La5P4As, (001) film, about 11 Å thick ({110} on the underlying cubic axes), with Ce for the outermost La by PBEsol → magnetic moment 0.15 μ_B/atom
Cu3GaAl2Se6 (C2), S substituting for Se (site 4 of 6), 1 in 12 by r2SCAN → calculated width of the largest electronic gap close to EF 1.173 eV, calculated energy separation between the highest filled and lowest empty states 1.173 eV
Sc₆Sn₂Si (P-62m, No. 189) by PBEsol → bulk modulus B 80 GPa
Nb₂PtGa₃ (P6₃/mmc, No. 194) by r2SCAN+rVV10 → density of states N(E) averaged over approximately EF ± 0.4 eV 0.346 states/eV per atom
Ba₂In₃Bi₂ (C2/m, No. 12) by PBEsol → calculated band gap Eg 0.00 eV
BaH₄O₂Br₂ (C2/c, No. 15), (001) face, 7.6 Å thick by HSE12s → CBM depth below vacuum 1.66 eV
Li₂CdSb, slab cut parallel to the (110) plane, thickness t ≈ 7 Å by HSE06 → density of states N(E) averaged over approximately EF ± 0.2 eV 0.244 states/eV per atom
Hf₂CuIn (I4/mmm, No. 139), (100) face, 8.8 Å thick by PBEsol → calculated band gap Eg 0.00 eV
Ag3SbF12 (P-1), neutral F interstitial, 32-atom cell by MS-B86bl (remark: doubtful: a missing or small moment may come from starting with too little spin, or none) → total magnetization of the cell 0.004 μ_B, maximum spin magnetic moment on a single atom 0.005 μ_B
VRu₃Si₂ (P4/mmm, No. 123), neutral Ru vacancy (14-fold site), 24 atoms per supercell, pure elements as reference by PET-OMat-S (machine-learned potential) → formation enthalpy 2.22 eV
Sn₂GeSiO₈ (P2/m, No. 10) by PBEsol → atomic volume 10.4 Å^3/atom
Al₃GaS₄F₄ (P3m1, No. 156) by PET-MAD-S 1.6+D3(BJ) (machine-learned potential) → atomic volume 18.8 Å^3/atom
WMoSSe₃ (Pm, No. 6), two-dimensional (2D) nanosheet, 2-layer stack by r2SCAN+D3(BJ) (remark: doubtful) → CBM depth below vacuum 4.39 eV
Sr₅CaO₆ (C2/m, No. 12) by DD-RSH-CAM → calculated width of the largest electronic gap close to EF 6.513 eV, calculated energy separation between the highest filled and lowest empty states 6.513 eV
Ba3Y4O9 (R3), La substituting for Ba (site 3 of 3), 11.1% La by r2SCAN → total magnetization of the cell 1 μ_B, maximum spin magnetic moment on a single atom 0.071 μ_B
rock-salt SnTe (Fm-3m), Cr substituting for Sn, 1 in 16 by PBEsol → calculated energy separation between the highest filled and lowest empty states 0.000 eV